Calculated properties

We ran PBEsol on orthorhombic GeHfO8SiSn in #44 and found that its bulk modulus is 216 GPa.

We ran PBE on orthorhombic Zn3Sn intermetallic in #59 and found that its bulk modulus is 56 GPa.

When monoclinic cadmium zinc mercury selenide (Cd4Zn3HgSe8) in #8 is calculated with Stillinger-Weber (force field), the bulk modulus is 58 GPa.

We ran PBE on rhombohedral cadmium mercury zinc selenide (Cd3HgZn4Se8) in #160 and found that its bulk modulus is 49 GPa.

When rhombohedral hafnium zirconium nitride (Hf2Zr3N5) in #166 is calculated with PET-MAD-S 1.6 (machine-learned potential), the bulk modulus is 212 GPa.

We ran LDA on rhombohedral scandium aluminate (ScAlO3) in #148 and found that its bulk modulus is 223 GPa. Measurements on ScAlO3 (GdFeO3-type perovskite, Pnma) find a bulk modulus of 218 GPa (isothermal, from high-pressure compression).

When Ti2N2O in Cmc21 is calculated with PBEsol, the bulk modulus is 102 GPa.

We ran PBEsol on cubic antiperovskite Ca3NP and found that its bulk modulus is 68 GPa.

When monoclinic Al6As4PSb in #8 is calculated with GFN1-xTB (tight binding), the bulk modulus is 69 GPa.

We ran PBE on orthorhombic B3N2P in #36 and found that its bulk modulus is 264 GPa.

We ran PET-OMat-S (machine-learned potential) on monoclinic Ni2Cu3Au3 intermetallic in #10 and found that its bulk modulus is 153 GPa.

When trigonal gallium aluminum phosphide (GaAl2P3) in #156 is calculated with PET-OMat-S+D3(BJ) (machine-learned potential), the bulk modulus is 86 GPa.